Q: What does HSE06-D3(BJ)//r2SCAN+rVV10 give for the reaction CH3* + H* → CH4(g) (recombinative desorption) at two neighbouring top atoms (Ge-CH3 and Ge-H) on H-covered Si(111) surface, apart from the reacting sites (1.15 nm² cell) (remark: r2SCAN+rVV10 missed its lab check on barriers; a state with two lone dangling bonds may have a lower, spin-polarized form)?
A: The activation barrier is 2.66 eV and the backward barrier from the adsorbed products is 1.35 eV.